Simulation summary

DFT-r2SCAN predicts that the (201) surface plane of Pd$_{5}$Te$_{7}$ (C2/m) has a surface energy of 0.31 J/m2. DFT-r2SCAN gives SmTh3N4 (R-3m) a density of 11.00 g/cm³, an energy above competing phases of 5 meV/atom and a states at Fermi level of 0.35 per eV per atom. DFT-r2SCAN gives the (001) surface plane of Ag$_{5}$SiO$_{4}$ (Pnnm) (remark: perhaps lowered by a distortion) a surface energy of 0.63 J/m2. r2SCAN+U with the RPA's correction predicts that a neutral O vacancy in pyrophanite (MnTiO$_{3}$) (R$\bar{3}$) has an energy of a vacancy of O with the RPA's correction of 5.91 eV. DFT-r2SCAN gives Ag$_{16}$Cd$_{7}$TcSi$_{8}$O$_{32}$ (P1) a density of 6.47 g/cm³, an energy above competing phases of 127 meV/atom and a cohesive energy of 4.40 eV/atom. DFT-PBEsol gives Bi2SrZn (I4/mmm, No. 139) a formation energy of -0.46 eV/atom. DFT-r2SCAN predicts that Zr7GeO16 (P1) has a bulk modulus of 186 GPa. DFT-r2SCAN predicts that NaCl-type PrN has a density of 7.25 g/cm³. In the lab, it shows a density of 7.49 g/cm³ (cubic, theoretical density). r2SCAN+rVV10 gives ordered Sr$_{0.2}$Ca$_{0.8}$O (R$\bar{3}$m) a magnetic moment of 0.00 μB/atom. RPA on RPBE's orbitals, for r2SCAN's lowest face gives NiRuGa$_{2}$ (P4/mmm) a surface energy by the RPA of 1.70 J/m². DD-r2SCANH with spin-orbit coupling gives HgMoO$_{4}$ (C2/c) an excess of the least direct gap over the band gap by DD-r2SCANH of 0.27 eV. DFT-r2SCAN predicts that CdAl$_{2}$O$_{4}$ (R$\bar{3}$) has a binding energy of a hydrogen-like donor of 176.6 meV, an orbital radius of a hydrogen-like donor of 6.5 Å and a static permittivity that screens a point charge of 6.6.